optB88-vdW run on Sn4Ge7Si (P3m1), +1.6% biaxial strain in the (0001) plane, other dimensions held finished: DOS within ~0.4 eV of E_F = 0.135 states/eV per atom
GGA-PBEsol run on Ta3Co8Al (C2/m, no. 12), at 3 GPa finished: DOS within ~0.4 eV of E_F = 0.621 states/eV per atom
GGA-PBE run on Mn5Si3-type pentaniobium trisilicide, at 8 GPa finished: DOS within ~0.4 eV of E_F = 0.680 states/eV per atom
LAK run on Ti2Nb3ZrN6 (P3m1, no. 156) finished: DOS within ~0.4 eV of E_F = 0.396 states/eV per atom
r²SCAN run on Hf3TiW8 (R3m, no. 160), +1.6% uniaxial strain along [0001] finished: DOS within ~0.4 eV of E_F = 0.426 states/eV per atom
LDA run on WN (tungsten mononitride) (P6_3mc, no. 186), +2% uniaxial strain along [0001], other dimensions held finished: DOS within ~0.4 eV of E_F = 0.415 states/eV per atom
GGA-PBE run on CoNi4Si10 (I4/mmm) finished: DOS within ~0.4 eV of E_F = 0.251 states/eV per atom
LDA run on spinel copper(II) gallate finished: DOS within ~0.4 eV of E_F = 0.529 states/eV per atom, spin polarization near the Fermi level = -57.37 %, max. atomic spin moment m_s = 0.612 μB
LDA+SOC run on Li7Sn2 (Cmmm, no. 65) finished: DOS within ~0.4 eV of E_F = 0.167 states/eV per atom
AM05 run on TiCo6Sn3Si3 (P3m1, no. 156) finished: DOS within ~0.4 eV of E_F = 0.929 states/eV per atom, spin polarization near the Fermi level = -0.04 %, max. atomic spin moment m_s = 0.186 μB
GGA-PBEsol run on VO2(B) (C2/m), on the lattice of TiO2 finished: DOS within ~0.4 eV of E_F = 0.444 states/eV per atom, spin polarization near the Fermi level = 91.24 %, max. atomic spin moment m_s = 1.210 μB
revTPSS run on Al6N5Sb (Cm, no. 8) finished: DOS within ~0.4 eV of E_F = 0.104 states/eV per atom